compound  space group  case  functional  remark  total energy with respect to the Pmc21 configuration with 25% unlike-atom pairs [meV/atom]
monoclinic Ti$_2$Co$_2$SiGe  Pm  Pm order with 58% unlike pairs  hybrid DFT (HSE06)  doubtful: it includes the strain energy of another functional's geometry  -0.913